r2SCAN+rVV10 run on Au1 Bi1 Te1 (space group C2/c) finished: E_f = -0.1 eV/atom
r²SCAN run on CaGaB3O7 (space group Cmme) finished: E_f = -2.7 eV/atom
r2SCAN+rVV10 run on Ga1 Rb1 Sb4 (space group Pnma) finished: E_f = -0.3 eV/atom
r²SCAN run on Hf1 O8 Sn3 (space group Immm) finished: E_f = -2.3 eV/atom